Np₂OF₈ [Immm, orthorhombic] by r²SCAN+rVV10 -> splitting between the top valence band and the next same-spin band 0.00 eV
CaGaF₆ [Fm-3m, cubic] by r²SCAN -> density of states at the Fermi level 1.08 per eV per atom
SrH₂Br₄ [I-42d, tetragonal] by r²SCAN+rVV10 -> shortest H–Br bond length 1.70 Å, shortest Sr–Br bond length 3.07 Å
V₆SnP [Pm-3, cubic] by r²SCAN -> number of 3p electrons per phosphorus atom in filled states 3.8, DOS-weighted average of E − E_F over occupied P 3p states -4.65 eV
C₃H₂CuN₇ [P2₁/c, monoclinic] by HSE06 -> calculated VBM–CBM gap 3.64 eV
YAu₄Al₂ [Pnma, orthorhombic] by r²SCAN -> average Y Bader charge 1.81 e, average Au Bader charge -1.37 e, average Al Bader charge 1.82 e
BiSbTeSe2 [R3m] by r²SCAN+rVV10 -> shortest Bi–Se bond length 2.87 Å, shortest Sb–Te bond length 2.97 Å, shortest Sb–Se bond length 3.03 Å
Y₆Bi₂SbSe₃ [C2/m, monoclinic] by r²SCAN+rVV10 -> shear modulus G 43.4 GPa, Young's modulus 108 GPa, ν 0.25, crystallographic density D_x 6.71 g/cc, bulk modulus of elasticity 72.1 GPa, universal anisotropy index A^U 1.3
C₁₂H₁₁N₃OS [P-1, triclinic] by HSE06 -> calculated VBM–CBM gap 2.76 eV
Ba(XeF₂)₅(AsF₆)₂ [Fmmm, orthorhombic] by HSE06 -> calculated E_g (direct) 4.80 eV, calculated band-gap energy (incl. SOC) 4.51 eV, calculated min. direct gap (incl. SOC) 4.66 eV
Sr₃MoN₄ [C2/c, monoclinic] by r²SCAN -> calculated a_V (lowest direct gap) -1.42 eV, bulk modulus of elasticity 73.9 GPa
Rb₂TeOF₄ [Cmcm, orthorhombic] by r²SCAN -> formation energy from the elements -2.45 eV per atom
BaLaCuSe₃ [Cmcm, orthorhombic] by r²SCAN+rVV10 -> bulk modulus B 47 GPa
Y3Mg3PdCuAg [P-6] by r²SCAN -> worst-axis ρ_0λ 24.0 ×10⁻¹⁶ Ω m²
Cd3SeF4 [Cc] by r²SCAN -> m_e* 0.28 mₑ
La2MnPd3Sn4 [P-4m2] by r²SCAN -> N_5d(E_F) of La in states/(eV·La atom) 0.53, N_4f(E_F) of La in states/(eV·La atom) 0.087, N_3d(E_F) of Mn in states/(eV·Mn atom) 0.39, N_4d(E_F) of Pd in states/(eV·Pd atom) 0.20, N_5s(E_F) of Sn in states/(eV·Sn atom) 0.044, N_5p(E_F) of Sn in states/(eV·Sn atom) 0.34
VAsO₄ [P2₁/c, monoclinic] by r²SCAN -> atomic volume 11.6 Å³ per atom
In₆Sn₅ [C2/m, monoclinic] by r²SCAN -> avg. Bader vol. (In) 26.4 Å3, avg. Bader vol. (Sn) 29.0 Å3
Tl₄Sb₂O₅ [Cm, monoclinic] by r²SCAN -> m* of holes at 8° from the a-axis 1.1 mₑ, hole mass along the b-axis 3.0 mₑ, hole effective mass at 8° from the c* axis 7.4 mₑ
Sr₃TcN₃ [R-3, rhombohedral] by r²SCAN -> abs. cross section per particle volume (small sphere in water, 400–700 nm) 13 μm²/μm³, abs. cross section per particle volume (small sphere in water, 700–1350 nm) 8.5 μm²/μm³
Pt₆GaSb [P4/mmm, tetragonal] by r²SCAN -> shear modulus G 55.4 GPa, Young's modulus 153 GPa, ν 0.39, crystallographic density D_x 17.9 g/cc, bulk modulus of elasticity 224 GPa, universal anisotropy index A^U 0.19
TbCrO3 [Pnma] by r²SCAN+U -> bulk modulus B 209 GPa
Am₂ON [R-3m, rhombohedral] by r²SCAN -> number of 6d electrons per americium atom in filled states 1.3, DOS-weighted average of E − E_F over occupied Am 6d states -3.41 eV, number of 5f electrons per americium atom in filled states 6.5, DOS-weighted average of E − E_F over occupied Am 5f states -0.76 eV, number of 2p electrons per oxygen atom in filled states 4.7, DOS-weighted average of E − E_F over occupied O 2p states -5.04 eV
δ-aluminium oxide hydroxide [Pmn2₁, orthorhombic] by r²SCAN -> energy above the convex hull 26 meV/atom, cohesive energy per atom 5.37 eV per atom, crystallographic density D_x 3.53 g/cc [measured: density = 3.533 g/cm³ (δ)]
CdZnTe2 [P-4m2] by r²SCAN+rVV10 -> hole effective mass in the ab plane 0.46 mₑ, m_h* (∥ c) 0.56 mₑ
Y₃P₂Se [Immm, orthorhombic] by r²SCAN -> density of states at the Fermi level 0.25 per eV per atom
C₁₂H₁₆K₂N₁₂O₁₆Zn [C2/m, monoclinic] by r²SCAN+rVV10 -> unsigned quadrupole coupling constant (QCC) of Zn 6.26 MHz, position of the highest-frequency peak in the zinc NQR spectrum 1.88 MHz
SrCaPdO₃ [Imm2, orthorhombic] by r²SCAN -> energy above the convex hull 38 meV/atom, cohesive energy per atom 5.05 eV per atom, crystallographic density D_x 5.54 g/cc
Sr₂AgCuO₄ [P4/mmm, tetragonal] by r²SCAN (remark: metallic, and in good metals electrons carry most of the heat) -> K/G 1.88, v_l 5.60 km/s, transverse speed of sound 3.13 km/s, average speed of sound 3.48 km/s, T_D 430 K, κ_L,min 1.1 W/mK
MgNiSn [F-43m, cubic] by r²SCAN -> spectral reflectance R(λ) at 450 nm 40 %, spectral reflectance R(λ) at 550 nm 50 %, spectral reflectance R(λ) at 633 nm 61 %, spectral reflectance R(λ) at 650 nm 62 %
Ac₂MgN₂Br₂ [I4/mmm, tetragonal] by r²SCAN+rVV10 -> formation energy from the elements -1.76 eV per atom
Ca₃TiNb₃N₈ [R-3m, rhombohedral] by r²SCAN -> spectral reflectance R(λ) at 450 nm 36 %, spectral reflectance R(λ) at 550 nm 33 %, spectral reflectance R(λ) at 633 nm 30 %, spectral reflectance R(λ) at 650 nm 29 %